We ran PBEsol on TaTi2VSi4 [Pmm2] (at 12 GPa) and found that its longest distance from Si to its first shell of neighbours is 2.829 Å and its change in volume is -6.525 %. When Li2TaVO6 [P4/m] is calculated with PBE, the formation energy is -2.36 eV/atom. When In3GaSe3S [P3m1] (+2.4% biaxial strain in the (0001) plane) is calculated with PET-OMAD-S+D3(BJ) (machine-learned potential), the volume is 26.4 Å³/atom. When Nb2CN [P3m1] (-2% uniaxial strain along [1-100]) is calculated with PBE (remark: doubtful), the mean Fermi velocity is 3.298 10⁵ m/s. In experiments on unstrained InGaP2 (CuPt-ordered, R3m), the band gap is 1.8 eV (298 K, approximate, spontaneously ordered sample). When CuPt-ordered InGaP2 [R3m] (on the lattice of InAlP2) is calculated with r2SCAN, the computed smallest direct gap is 1.101 eV. We ran PBE on a sheet of GeSe (biaxial in-plane strain ε = +1.5%) and found that its lowest optical phonon at the zone centre (negative if imaginary) is 73.36 cm⁻¹. When a sheet of WS2 (biaxial in-plane strain ε = +2%) is calculated with r2SCAN, the electron affinity is 4.39 eV. We ran LDA on Mg4GeSiO8 [P3m1] and found that its hole mass (harmonic mean over directions) is 3.703 m_e. When RbTlBi2O4 [C2] is calculated with SevenNet-0+D3(BJ) (machine-learned potential), the bulk modulus is 25 GPa. We ran PBE on TiSiO4 [P-6m2] (+0.5% uniaxial strain along [11-20]) and found that its energy relative to the unstrained cell is 0.109 meV/atom and its uniaxial stress, positive in tension is 0.387 GPa. When Ba2PbOsO6 [Fm-3m] (under 3 GPa pressure) is calculated with PBEsol, the lattice constant a is 8.522 Å, the density is 8.245 g/cm³, the mean distance to the nearest neighbour is 2.173 Å and the mean distance from the Pb site to its 6 nearest neighbours is 2.356 Å. We ran r2SCAN on Cs2TaNbO6 [Pmm2] (remark: doubtful) and found that its hole mass (harmonic mean over directions) is 1.610 m_e.